With rev-vdW-DF2, we obtain for monoclinic C4H3OsO4P in Cc, monoclinic (remark: doubtful) an electron effective mass of 3.98 electron masses.
With r2SCAN meta-GGA, we obtain for monoclinic Na2BaGeSSe3 in Cm, monoclinic (+2% biaxial strain in (001), no Poisson relaxation) an electron effective mass of 0.51 electron masses.
With DFT (PBEsol), we obtain for tetragonal InRb2H5 in P4/mmm, tetragonal an electron effective mass of 0.39 electron masses.
With HSE06 hybrid DFT, we obtain for beta-WO3 in Pbcn, orthorhombic (under 8 GPa pressure) (remark: doubtful: the result may have an error that comes from the set-up or the analysis) an electron effective mass of 0.44 electron masses. Measurements on WO3 (P21/c) at ambient pressure find an electron mass of 0.9 m_e (298 K, approximate value).
Calculations on In4GaP5 in I-4 with r2SCAN meta-GGA yield an electron effective mass of 0.08 electron masses.
With DFT-LDA, we obtain for NiAs-type MgTe in P63/mmc, hexagonal ((0001)-plane biaxial strain: +3%) an electron effective mass of 0.26 electron masses.
With r2SCAN meta-GGA, we obtain for AcInOSe2 in P4/nmm (on the lattice of AcInOS2) an electron effective mass of 0.98 electron masses.
With DFT-LDA, we obtain for Li4CdN2 in C2/m (remark: doubtful) an electron effective mass of 0.62 electron masses.
Calculations on ZnSnAsP in I212121 (+1.2% uniaxial strain along [100]) with OFR2 yield an electron effective mass of 0.04 electron masses.
With r2SCAN+rVV10, we obtain for Al5PSb4 in R3m an electron effective mass of 0.18 electron masses.
With HSE06+D3(BJ), we obtain for C14H6Br2O2 in P-1 (at 4 GPa) (remark: doubtful) an electron effective mass of 2.12 electron masses.
With PBEsol+D3(BJ), we obtain for Ga2Al2PAs3 in P3m1 (+1% uniaxial strain along [0001]) an electron effective mass of 0.31 electron masses.
With GLLB-SC, we obtain for monoclinic Se2Te in C2, monoclinic an electron effective mass of 0.15 electron masses.
With mTASK, we obtain for rhombohedral TlCdN3O6 in R3, rhombohedral an electron effective mass of 2.99 electron masses.
Calculations on trigonal W2ZrS8 in P-3m1, trigonal with rev-vdW-DF2 yield an electron effective mass of 0.85 electron masses.
With r2SCAN+D3(BJ), we obtain for monoclinic C3H2F6O4S2 in P21, monoclinic (remark: doubtful) an electron effective mass of 3.28 electron masses.
With DFT (PBEsol), we obtain for rhombohedral Hg2CdMgS4 in R3m, rhombohedral (remark: doubtful: the gap is so narrow that the bands may be inverted) an electron effective mass of 0.05 electron masses.
Calculations on CTe2 in Pbcn with rMS-RPBEl (remark: doubtful) yield an electron effective mass of 0.78 electron masses.
Calculations on tetragonal Ga2Te5 in I4/m, tetragonal with r2SCAN meta-GGA yield an electron effective mass of 0.21 electron masses.
With r2SCAN meta-GGA, we obtain for CuGa2PSe2 in I-4m2 an electron effective mass of 0.09 electron masses.
Calculations on CuZnHgBSe4 in I-4 (-1% uniaxial strain along [100]) with HSE06 hybrid DFT yield an electron effective mass of 0.13 electron masses.
Calculations on Sr3Sb2O8 in R-3m with mBJ yield an electron effective mass of 0.51 electron masses.
With r2SCAN meta-GGA, we obtain for orthorhombic RhAgGeS4 in Imma, orthorhombic an electron effective mass of 0.48 electron masses.
With HSE06 hybrid DFT, we obtain for rhombohedral Zn2Hg3STe4 in R3m, rhombohedral (remark: doubtful: the gap is so narrow that the bands may be inverted) an electron effective mass of 0.04 electron masses.